Calculated properties

Crystal & Space group & System & measured & Method & Theoretical E$_g$ [eV] \\
\hline
Hf$_3$ZrTa$_2$N$_6$ & C2, no. 5 & under uniaxial strain of -1.2% in the [001] direction & - & PBE & 0.00 \\
HfZr$_2$TiO$_8$ & I-4, no. 82 & biaxially strained by +2% in the (001) plane & - & PBEsol & 3.25 \\
GeSi$_3$ & P-4m2, no. 115 & biaxially strained by +3% in the (100) plane & - & B3LYP & 1.47 \\
MgH$_4$ZnO$_4$ & P2/m, no. 10 & biaxially strained by +2.4% in the (100) plane & - & revPBE+D3(BJ) & 3.18 \\
Sn$_2$CO$_2$ & I-4m2, no. 119 & at 3 GPa & - & HSE06@PBE & 1.47 \\
KLaTe2 & R-3m & +1% uniaxial strain along [1-100] & - & HSE06@PBE & 2.26 \\
GeC$_5$ & P3m1, no. 156 & biaxially strained by +1.2% in the (0001) plane & - & GW (G0W0@PBE) & 1.99 \\
NbSe$_2$ (niobium(IV) selenide) & R-3m, no. 166 & same cell size and shape as NbS$_2$ & unstrained NbSe2 (P63/mmc): band gap = 0 eV (a metal, no gap) & PBE+D3(BJ) & 0.00 \\
Pb3ZrSn2O9 & Pmm2 & +1% biaxial strain in the (001) plane, other dimensions held & - & PBEsol & 1.63 \\
α-quartz silicon dioxide & P3$_2$21, no. 154 & biaxially strained by -2% in the (0001) plane & unstrained SiO2 (quartz, P3121): band gap = 9.0 eV (approximate) & HSE06@PBE & 7.78 \\
ScAlN2 & Pna21 & - & - & PBEsol & 2.51 \\
ZnGaAlO$_4$ & Imma, no. 74 & biaxially strained by +1.5% in the (100) plane & - & r2SCAN & 3.69 \\
SrAl2PbO6 & P4/mmm & - & - & HSE03 & 0.00 \\
Rb$_2$VNbO$_6$ & Fm-3m, no. 225 & same cell size and shape as Rb$_2$TaNbO$_6$ & - & r2SCAN & 0.73 \\
CsGaF4 & I-4m2 & - & - & HSE06@PBE & 7.86 \\
WS$_2$ (tungsten disulphide) & P6$_3$/mmc, no. 194 & biaxially strained by +1.2% in the (0001) plane & unstrained WS2 (2H, P63/mmc): band gap = 1.35 eV (bulk) & GW (G0W0@PBE) & 1.35 \\